First-principles data

LaPd2SbP(100) (P4/nmm, no. 129), 4.5 Å film
functional: r2SCAN+SOC
surface energy: 0.87 J/m²

Au-Ag compound Au3Ag8 (C2/m, no. 12), (100) slab, 13.1 Å film
functional: EAM (force field)
surface energy: 1.06 J/m²

Mn-Pt-Cu compound MnPt2Cu6 (C2/m, no. 12), (100) slab, 10.5 Å film
functional: DFT-HSE06
remark: not the ground state; doubtful: it includes the strain energy of another functional's geometry
surface energy: 1.52 J/m²

Ni3Ge2 (R-3m), (0001) surface, 12.2 Å film
functional: DFT-PBEsol
surface energy: 1.55 J/m²

KLaSSe(11-20) (R3m, no. 160), 8.6 Å film
functional: DFT-PBEsol
surface energy: 0.64 J/m²

Ti2GaN (P63/mmc), (10-10) surface, 10.3 Å film
functional: DFT-r2SCAN
surface energy: 2.68 J/m²

dinickel silicide(100) (P4/nmm, no. 129), 5.1 Å film
functional: MACE-MPA-0 (machine-learned potential)
surface energy: 1.86 J/m²

TaVWSi6 (Fmm2), (110) surface, 7.9 Å film
functional: DFT-r2SCAN
surface energy: 2.40 J/m²

LaBS3 (P21/m), (100) surface, 10.0 Å film
functional: DFT (LDA)
remark: doubtful: it includes the strain energy of another functional's geometry
surface energy: 0.32 J/m²

Mg2Rh (I4/mmm), (110) surface, 6.7 Å film
functional: WC
remark: doubtful: it includes the strain energy of another functional's geometry
surface energy: 1.43 J/m²

NaO3 (Imm2), (010) surface, 8.1 Å film
functional: DFT-PBEsol
surface energy: 0.50 J/m²

potassium aurate(III) (Cmcm, no. 63), (100) slab, 6.5 Å film
functional: DFT-PBEsol
surface energy: 0.22 J/m²

La2Al2Ge (lanthanum aluminum germanide) (Cmcm, no. 63), (100) slab, 8.2 Å film
functional: rMS-RPBEl
remark: doubtful: it includes the strain energy of another functional's geometry
surface energy: 0.95 J/m²

Ba-Ni-Sn compound BaNiSn (P213, no. 198), (110) slab, 9.7 Å film
functional: DFT-HSE06
remark: doubtful: it includes the strain energy of another functional's geometry
surface energy: 0.70 J/m²

La3Pd3Ge (Imm2), (010) surface, 8.6 Å film
functional: SevenNet-l3i5 (machine-learned potential)
surface energy: 0.75 J/m²

lead monotelluride(11-20) (P63/mmc, no. 194), 11.2 Å film
functional: PET-OMat-S (machine-learned potential)
surface energy: 0.31 J/m²

ordered InGaS2.5Se0.5(100) (C2, no. 5), 13.9 Å film
functional: DFT (LDA)
remark: doubtful: it includes the strain energy of another functional's geometry
surface energy: 0.43 J/m²

KCoCl3 (P63/mmc), (10-10) surface, 17.7 Å film
functional: MACE-MPA-0 (machine-learned potential)
surface energy: 0.11 J/m²

ScSe2 (scandium selenide) (C2/m, no. 12), (001) slab, 10.4 Å film
functional: DFT-r2SCAN
surface energy: 0.35 J/m²

NiWP2 (nickel tungsten phosphide) (P63/mmc, no. 194), (10-10) slab, 14.4 Å film
functional: r2SCAN+rVV10
surface energy: 2.18 J/m²

Ba-Zn-Bi compound Ba2ZnBi2 (Cmc21, no. 36), (100) slab, 4.9 Å film
functional: MACE-MPA-0 (machine-learned potential)
surface energy: 0.43 J/m²

Ti-Pd compound Ti2Pd3 (Cmcm, no. 63), (010) slab, 4.7 Å film
functional: DFT-PBEsol
surface energy: 1.75 J/m²

MoCoNi2Si5 (molybdenum cobalt nickel silicide) (Imm2, no. 44), (100) slab, 3.8 Å film
functional: DFT-r2SCAN
surface energy: 1.75 J/m²

In-Sn compound InSn2 (I4/mmm, no. 139), (001) slab, 22.1 Å film
functional: LDA+SOC
remark: doubtful: it includes the strain energy of another functional's geometry
surface energy: 0.53 J/m²